rev-vdW-DF2 run on WS2, sheet finished: EA = 3.96 eV
PBE0@PBE run on WSTe, two-dimensional structure, -0.5% biaxial strain in its plane (remark: doubtful) finished: EA = 2.48 eV